## Sn2P2S6 [No. 14]
DFT-HSE06 results
calculated band gap: 2.41 eV

## YIn(PO4)2 [I-4m2]
r²SCAN+rVV10 results
net magnetic moment: 0.00 μB/atom

## elpasolite Cs2LiLaCl6 [Fm-3m]
a search for hops corrected in HSE06 (with a learned potential, which alone relaxed some or all structures) results
migration barrier for Cl by vacancies along the easiest path, by HSE06: 0.434 eV

## CaY2Te4 [No. 10]
r²SCAN+rVV10 results
density: 5.06 g/cm³
energy above competing phases: 13 meV/atom
cohesive energy: 4.73 eV/atom

## ThTaN3 [Pnma]
DFT-HSE06 results
energy of the cheapest swap of two unlike atoms: 0.15 eV

## chalcostibite-type CuSbSe2
r²SCAN+rVV10 results
exfoliation energy: 45.1 meV/Å²
exfoliation energy without the dispersion term: 26.1 meV/Å²

## Ba4HfSb4 [No. 218]
r²SCAN+rVV10 results
net magnetic moment: 0.00 μB/atom

## PdGeSb [P21/c]
r²SCAN+rVV10 results
density: 8.24 g/cm³
energy above competing phases: 33 meV/atom
cohesive energy: 4.06 eV/atom
states at Fermi level: 0.11 per eV per atom

## ordered Cd0.75Zn0.25O [No. 31]
DFT-r2SCAN results
density: 6.44 g/cm³
energy above competing phases: 60 meV/atom
cohesive energy: 3.28 eV/atom

## BaCu5P3 [Cmcm]
DFT-r2SCAN results
net magnetic moment: 0.00 μB/atom

## ZnGa2O4(14-50) [No. 148]
DFT-r2SCAN results
surface energy: 1.27 J/m2

## Nb5Ge4 [No. 62]
DFT-r2SCAN results
shear modulus: 73 GPa
Young's modulus: 192 GPa

## ordered Sc2Te2.5S0.5 [No. 12], neutral vacancy on the S sublattice
r²SCAN+rVV10 results
change of the net moment by a vacancy: 1.03 μB

## Mg3Rh [P63cm]
DFT-r2SCAN results
net magnetic moment: 0.00 μB/atom

## Cs2HoF5 [No. 62]
r²SCAN+rVV10 results
volume: 19.5 Å³/atom

## HfMoAl(110) [No. 63]
DFT-r2SCAN results
work function: 4.48 eV